DFT results

## alpha-quartz SiO2 in P3221, Ga on Si's site next to Zr on Si's site, net spin 2 μB at charge +1 and 1 μB at charge 0, in a metastable form at charge 0
DFT-HSE06 results
remark: it has rearranged away from the named sites; the same atoms are lower as another defect; such energies were too low in their lab check
vertical emission energy for recombination of a conduction band electron with the defect in charge state +1: 4.59 eV
vertical absorption energy for exciting a valence band electron to the defect at charge +1: 3.23 eV

## reaction Mo(cyclo[CCHCHCHCH])(Cp)* → Mo(Cp)* + cyclo[CCHCHCHCH]* on Mo(111)
r2SCAN+rVV10//rev-vdW-DF2 results
remark: the same calculation in rev-vdW-DF2 missed its lab check; an adsorbate's ring lies on the surface, and has nearly left its metal; the barrier may be far too high, as the path may not begin at the reactant's lowest pose
activation energy (Ea) relative to the adsorbed reactant state: 0.94 eV

## hydroxylated monoclinic ZrO2(001) (bridging OH density 7.5 nm⁻²), band of the O-H stretch of weakly hydrogen-bonded OH bonded to two Zr (one mode per cell) at the reacting site after the step O-H* + MoO2Cl2 → O-MoO2Cl* + HCl, computational cell 1.1 nm² in area
rev-vdW-DF2 results
remark: not checked against measurements; the product may have lower forms
out-of-plane IR intensity per cell: 36 km/mol

## HCl adsorbate on Al-terminated Al3Ta(110) bearing 9.3 C atoms nm⁻², slab area 1.4 × 10⁻¹⁴ cm² per cell
r2SCAN+rVV10//rev-vdW-DF2 results
remark: the same calculation in rev-vdW-DF2 missed its lab check on clean surfaces; the surface itself rearranges; an adsorbed state may be short-lived; the layer has a lower arrangement that the search missed; the search may have missed a lower arrangement of the layer; may include a further rebuilding of the surface
adsorption energy ΔE_ads (exothermic negative): -0.45 eV
change in adsorption energy relative to the clean surface (positive = weaker binding): -0.17 eV

## monoclinic HfO2(010) sandwiched between TiN(001) electrodes with an excess of 7.5 O atoms/nm², interstitial O (0.3 Å into the electrode from the electrode's outer plane; nearest its centre are O at 0.0 Å, Ti at 2.0 Å and Ti at 2.1 Å) in a stack
PBEsol on r2SCAN geometries results
remark: atoms' shifts narrowly missed their lab check; one small model of the interface; includes a wider rearrangement of the stack; atoms move off their sites
N 1s ΔBE due to the defect (initial state, single atom, r = 2.7 Å from the defect centre): 0.14 eV
defect-induced N 1s core-level binding energy shift (initial-state approximation, single atom at 2.8 Å from the defect centre, lower-valued of 2 groups there): 0.00 eV
mean initial-state N 1s core-level shift (CLS) in binding energy due to the defect for 2 atoms at 2.8 Å from its centre (higher in value of 2 inequivalent sets there): 0.14 eV
O 1s ΔBE due to the defect (initial state, single atom, r = 3.0 Å from the defect centre): 0.20 eV
defect-induced N 1s core-level binding energy shift (initial-state approximation, single atom at 3.1 Å from the defect centre, lower-valued of 2 groups there): -0.24 eV
defect-induced initial-state N 1s binding-energy shift for one atom 3.1 Å from the defect center (higher-valued of 2 site types at that distance): -0.10 eV

## cubic Mo3Al in Pm-3n, beryllium diffusion by exchange with a vacancy, starting from an Be_Mo–V_Mo pair, whose minimum-energy arrangement puts Be on the Al sublattice
DFT-r2SCAN results
Bader atomic charge of beryllium in the transition-state configuration: 0.88 e
Be magnetic moment at the saddle point: 0 μB
saddle-point relaxation volume: -6.9 Å3
nearest beryllium-molybdenum distance at the transition state: 2.38 angstrom

## ZnO, defect pair of sodium on the zinc site and sodium on the zinc site, charge -1, spin 1/2, about Cs symmetry, nucleus: Zn with 4 O at 1.94 to 1.98 Å, 1.98 Å from the atom with the most spin, mean of 2 alike
PBEsol on HSE06 geometries results
remark: another electronic state than HSE06's; the isotropic part lacks core polarization
⁶⁷Zn isotropic hyperfine interaction A_iso: -12.9 MHz
b(⁶⁷Zn) (hyperfine convention A∥ = a + 2b): -1.95 MHz

## bare β-Si3N4(0001), surface N atom (bonded to 2 Si, and to Si of the adsorbate; 0.2 Å below the adsorbate-free surface's top heavy atom) beside reacted SiHMe3 (split into C2H7Si (on N and Si) and CH3 (on Si)), coverage 0.67 per nm²
PBEsol ΔSCF on r2SCAN+rVV10 geometries results
remark: its lab check passed, but had no case like this; the surface is metastable, as it has a lower form; other products may be lower
N 1s BE (vs. E_vac of the adsorbate-free surface, one-point calibration to experiment): 403.55 eV
EB(N 1s) − EB(substrate N 1s): 0.74 eV